Calculated properties

* Zn₂PtBa (Cmcm): r2SCAN states at the Fermi level 0.44 per eV per atom